Simulation summary

At the RPBE on r2SCAN geometries level, Ta migration by the vacancy mechanism in ZrSi2 (space group Cmcm) (on Zr's site, paired with a vacancy of Zr, axes c < a < b, rich limits set by the pure elements or spontaneous vacancies, ignoring other compounds) (remark: the same calculation in r2SCAN missed its lab check; diffusion in real samples may be far faster) shows a diffusion activation energy at the equilibrium vacancy concentration under Zr-rich conditions of 7.77 eV and a diffusion activation energy at the equilibrium vacancy concentration under Si-rich conditions of 6.11 eV.

According to RPBE, Pd_2 cluster on the clean TiC(100) surface (lowest total energy among the structures sampled, no cluster-surface reaction) (remark: the same calculation in r2SCAN+rVV10 missed its lab check; this method wrongly makes the bulk metal magnetic) has an E/atom above the bulk metal of 0.39 eV.

At the rev-vdW-DF2 level, H2O adsorbed on Rh(111) precovered with 1.9 (MeCp) per nm² (1.57 nm² cell) (remark: this method missed its lab check on clean surfaces; the clean surface's cell may differ in width; it binds differently on the clean surface) shows a change in E_ads with respect to the pristine surface (positive = less strongly bound) of 0.09 eV.

According to PBEsol on HSE06 geometries, an O vacancy (charge 0; 1.3 Å into the amorphous SiO2 from the interface; nearest its centre are O at 1.8 Å, Si at 2.6 Å and O at 2.6 Å) in a stack of amorphous SiO2 on the (-201) surface of β-Ga2O3 (remark: atoms' shifts narrowly missed their lab check; one small model of the interface) has a defect-induced initial-state O 1s binding-energy shift for one atom 3.0 Å from the defect center (highest value among 3 site types at that distance) of 0.27 eV, an initial-state O 1s BE shift due to the defect for the atom with the lower of 2 distinct values 3.1 Å from its center of -0.43 eV, a defect-induced ΔEB(O 1s) (initial state, one atom 3.1 Å from the defect center, higher of 2 distinct values there) of 0.25 eV, an initial-state Ga 2p XPS shift produced by the defect at a single atomic site 3.3 Å from its center of -0.81 eV, an initial-state O 1s XPS shift produced by the defect at a single atomic site 3.5 Å from its center of -0.46 eV and an initial-state O 1s BE shift due to the defect for the atom with the lower of 2 distinct values 3.7 Å from its center of -0.10 eV.

According to HSE06, a beryllium–iron defect pair (BeGa–FeGa) in α-GaN (charge -1, spin 5/2, about C1 symmetry, nucleus: Ga with 4 N at 1.94 to 1.96 Å, 3.24 Å from the atom with the most spin) (remark: the isotropic part lacks core polarization) has a Fermi contact term for ⁶⁹Ga of 6.59 MHz and an anisotropic part (A∥ − a_iso)/2 of the ⁶⁹Ga hyperfine interaction of 0.86 MHz.

According to ωB97M-V/SMD//B3LYP-D4, the reaction of the F⁻ anion with Si(OSiH3)F2–OSiH3 (model compound for SiO2) that cleaves the Si–O linkage in water (6 extra explicit H2O, [etchant] = 1 M, associative pathway) (remark: this method missed its lab check) has a Gibbs energy change ΔG for forming the prereaction complex from the separated reactants at 25 °C of 11.4 kJ/mol, a Gibbs free energy of the first intermediate (adduct) relative to the separated reactants at 25 °C of -18.1 kJ/mol, a Gibbs energy at 25 °C of the second transition state, where the silicon–oxygen bond forms, referenced to infinitely separated reactants of 8.6 kJ/mol, a G(INT2, adduct) − G(separated reactants) at 25 °C of -6.0 kJ/mol, a Gibbs energy ΔG of transition state 3 (involving 2 hydrogen transfers) at 25 °C referenced to the reactants at infinite separation of 26.7 kJ/mol and a relative Gibbs energy of intermediate 3 (adduct, 25 °C, separated reactants = 0) of 16.3 kJ/mol.

At the r2SCAN ΔSCF on r2SCAN+rVV10 geometries level, a C atom (bonded to 3 H and N; one of 8 alike) of intact adsorbed Hf(NMe2)4 on clean AlN(10-10) (θ = 0.59 nm⁻²) (remark: its lab check passed, but had no case like this; partly dissociated, with a bond stretched by over 18%) shows a binding energy Eb of the carbon 1s level with respect to the vacuum level of the surface without adsorbates (calibrated to one measured line) of 291.04 eV.

According to RPBE//r2SCAN+rVV10, the reaction Cd* + 2 F* + HNMe2(g) → Cd vacancy + CdF(NMe2)(g) + HF(g) at a top Cd atom (originally bonded to 7 F) on CdF2(111) facet (periodic surface cell, 1.50 nm² in area) (remark: r2SCAN+rVV10 missed its lab check on which materials etch) has an overall reaction energy, normalised to the number of atoms removed of 3.05 eV.

At the RPBE level, substitutional Ta on the Al site at the Σ3 (111)[1-10] symmetric tilt grain boundary of CsCl-type RuAl (A = 0.62 nm² per solute) (remark: not checked against measurements) shows a segregation energy at the most stable site, relative to a substitutional site in bulk RuAl (negative = favorable segregation) of 0.55 eV.

At the rev-vdW-DF2 level, the band of the rock of CH3 bonded to Al (mixed with the Al-C stretch of CH3 bonded to Al; the higher in wavenumber of 2 such; one mode per cell) at the reacting site after the step AlMe2(OiPr) → AlMe(OiPr)* + Me* on clean Mo(110) (computational cell 1.1 nm² in area) (remark: not checked against measurements; the product may have lower forms) shows an absolute IR intensity A per cell (E-field perpendicular to the surface) of 16 km/mol.

At the BEEF-vdW on rev-vdW-DF2 geometries level, an ordered monolayer of the phosphonic acid C6H7O3P (R-PO(OH)2 → RPO3H* + H*, R = phenyl, H* on a surface anion) on bare hexagonal La2O3(0001) (4.99 molecules per nm², 2 per cell) (remark: this kind of calculation missed its lab check; such changes were mostly too negative; protons moved, so the layer isn't quite the equation's product; includes a rearrangement of the surface) shows a coating-induced vacuum level shift without band bending of -0.30 eV.

According to HSE06, interstitial O near the Si(001)/HfSiO4 interface (0.8 Å into the amorphous HfSiO4 from interface 2, the lower (001) face of Si against HfSiO4, bonded to 2 Hf at charge 0, bonded to 1 Hf + 1 Si at charge -2) (remark: one site in one model; shallow levels aren't counted; includes a wider rearrangement of the stack; the defect moves or rebonds away from this site; its depth differs with its charge) has a stable defect charge at EF − EV = 0, with EV that of Si of 0.00 e and a defect charge state with the Fermi level at the Si conduction band edge of -2 e.

According to PBEsol, one adsorbed Bi atom on an Zr(0001) substrate (remark: the same calculation in r2SCAN+rVV10 missed its lab check on metal adatoms) has an adatom adsorption energy, E_ads = E(slab+atom) − E(slab) − E(atom) of -4.401 eV.

According to r2SCAN, Cd-doped Ge (Fd-3m, 3.4×10²⁰ cm⁻³, 0.781 at.% substitutional Cd) (neutral dopants in a periodic supercell, undoped r2SCAN lattice parameters, without SOC, CBM taken at L) (remark: not checked against measurements) has a CBM-referenced Gamma-valley energy of the dopant-free host of -0.062 eV, a doping shift ΔEΓ − ΔEc of the CB valley at Γ relative to the band edge of 0.001 eV, an undoped-host conduction valley offset from the CBM at 0.81 along Γ→X of 0.346 eV and a change with doping in the height above the conduction band edge of the valley lying 0.81 of the way from Γ to X of 0.000 eV.

At the detailed balance with unit sticking on rev-vdW-DF2 level, SiH3CH3 adsorbed on the Co/Si-terminated CoSi2(110) surface (remark: this method missed its lab check on binding energies; some starts fell apart, so it may be short-lived) shows a log10(kd/s⁻¹) for desorption at 200 °C of 11.8, a log10(kd/s⁻¹) for desorption at 300 °C of 12.2 and a log10(kd/s⁻¹) for desorption at 400 °C of 12.4.

At the r2SCAN level, a free-standing 0.67 nm thick (010) film of NiSi (space group Pnma) (4 atomic layers, with 3.5 Cl atoms/nm² adsorbed in an ordered layer on the top face, 300 K, current along [100], by projection on atomic spheres) shows a fraction of the ballistic conductance carried by the adsorbed Cl atoms of 1.0 %, a relative contribution of atomic layer 1 from the top (nickel and silicon) to the ballistic conductance of 23.9 %, a relative contribution of atomic layer 2 from the top (nickel and silicon) to the ballistic conductance of 22.2 %, a relative contribution of atomic layer 3 from the top (nickel and silicon) to the ballistic conductance of 23.1 % and a relative contribution of atomic layer 4 from the top (nickel and silicon) to the ballistic conductance of 29.7 %.